DFT results

Compound & Case & Functional & Remark & Result \\
\hline
tantalum-doped R3m InGaZnO$_4$ with a dopant concentration of 1.4×10²¹ cm⁻³ (11.1% of the gallium sites) & crystal with Ga and Zn in separate layers, periodic array of neutral dopants, at the undoped r2SCAN lattice, site symmetry m, no spin-orbit coupling & LAK on r²SCAN geometries & not checked against measurements; another form is close in energy, and other methods may prefer it & v$_{doped}$/v$_{undoped}$ (band velocity at the Fermi surface, supercell folding corrected) 0.98; band-unfolding weight on the Fermi surface 94 %; Ta character of the band at the Fermi surface 2.8 %; projected weight of the undoped band on the atom to be replaced, at the Fermi surface 2.0 % \\
ZnTe:Sb (F-43m, N_Sb = 2.8×10²⁰ cm⁻³, 1.56% of Te sites) & periodic array of neutral dopants, at the undoped r2SCAN+rVV10 lattice, no spin-orbit coupling & LAK on r²SCAN geometries & not checked against measurements; its carriers are neither clearly free nor bound & band velocity relative to the undoped band's, corrected for the dopant array's band folding, valence band, at the level one hole per dopant would reach 0.85; spectral weight retained by the unfolded valence band at the level one hole per dopant would reach 67 %; Sb character of the VB at the one-hole-per-dopant Fermi level 14 %; replaced-atom fraction of the undoped host valence band at the level that one hole per dopant would reach 1.3 % \\
AlP:Mg (F-43m, N_Mg = 3.8×10²⁰ cm⁻³, 1.56% of Al sites) & periodic array of neutral dopants, at the undoped r2SCAN lattice, no spin-orbit coupling & TASK on r²SCAN geometries & not checked against measurements & v$_{doped}$/v$_{undoped}$ (band velocity at the Fermi surface, supercell folding corrected) 0.85; band-unfolding weight on the Fermi surface 76 %; Mg character of the band at the Fermi surface 0.9 %; projected weight of the undoped band on the atom to be replaced, at the Fermi surface 0.2 % \\
BAs (F-43m) at 3.12% O occupancy of the As site (1.1×10²¹ O atoms per cm³) & periodic array of neutral dopants, at the undoped r2SCAN lattice, site symmetry mm2, no spin-orbit coupling & LAK on r²SCAN geometries & not checked against measurements; another form is close in energy, and other methods may prefer it & CB velocity ratio (doped/undoped, corrected for zone folding, at the E$_F$ expected for 1 e⁻ per dopant) 0.92; conduction-band spectral weight after unfolding, at the energy one electron per impurity atom would reach 73 %; contribution of oxygen orbitals to the conduction band at the hypothetical Fermi surface for one electron per dopant 0.8 %; wavefunction weight of the undoped conduction band on the replaced atom, at the nominal Fermi level for one electron per impurity atom 1.8 % \\